Calculations on tetragonal NbP(101) deposited on rhombohedral InF3(01-12) with r²SCAN+rVV10 yield a smallest cross-interface atomic separation of 2.04 Å and an interfacial dipole shift of -1.46 eV. With r²SCAN+rVV10, we obtain for I4/mmm In(101) on F-43m CuI(111)B, fit 3 a smallest cross-interface atomic separation of 2.56 Å and an interfacial dipole shift of -0.829 eV. Calculations on P-6m2 MoP(10-11) on P-421m BaTe3(100) with r²SCAN+rVV10 yield a smallest cross-interface atomic separation of 2.67 Å and an interfacial dipole shift of -0.260 eV. Calculations on cubic CoSi2(111) deposited on cubic C(111) with r²SCAN+rVV10 yield a smallest cross-interface atomic separation of 1.89 Å. With r²SCAN+rVV10, we obtain for cubic MgAu(111) deposited on hexagonal BN(0001) a smallest cross-interface atomic separation of 3.14 Å and an interfacial dipole shift of 0.717 eV. With r²SCAN+rVV10, we obtain for Fm-3m Ir(100) on I41/amd HfSiO4(101) a smallest cross-interface atomic separation of 2.17 Å and an interfacial dipole shift of 1.75 eV. With r²SCAN+rVV10, we obtain for I4/mcm W5Si3(101) on I-42d CuBS2(101) a smallest cross-interface atomic separation of 2.33 Å and an interfacial dipole shift of 0.0903 eV. Calculations on cubic CaO(100) deposited on cubic Si(111), fit 2 with r²SCAN+rVV10 yield a smallest cross-interface atomic separation of 1.77 Å. With r²SCAN+rVV10, we obtain for hexagonal Ru(10-10) deposited on cubic SrZrO3(100) a smallest cross-interface atomic separation of 2.07 Å and an interfacial dipole shift of 1.49 eV. Calculations on tetragonal Ti5Si4(001) deposited on cubic RbCl(100) with r²SCAN+rVV10 yield a smallest cross-interface atomic separation of 2.49 Å and an interfacial dipole shift of 1.97 eV. With r²SCAN+rVV10, we obtain for hexagonal Co(0001) deposited on cubic AlSb(111)A, fit 3 a smallest cross-interface atomic separation of 2.42 Å and an interfacial dipole shift of 1.21 eV. Calculations on cubic Au(110) deposited on tetragonal PbTiO3(210), fit 2 with r²SCAN+rVV10 yield a smallest cross-interface atomic separation of 2.17 Å and an interfacial dipole shift of 0.375 eV.